Calculated properties

compound  system  method  remark  ETS − EIS without zero-point energy [eV]
diffusion of subsurface B toward the Co/Si-terminated CoSi(100) surface  1.3 B/nm², most stable site at 2.15–4.3 Å depth → most stable site at depth ≤ 2.15 Å  rev-vdW-DF2  not checked against measurements; metastable, as a structure with a displaced host atom lies lower; the saddle leads to a state with a displaced host atom; not the effective barrier, as the route passes a lower minimum that would trap the atom  0.09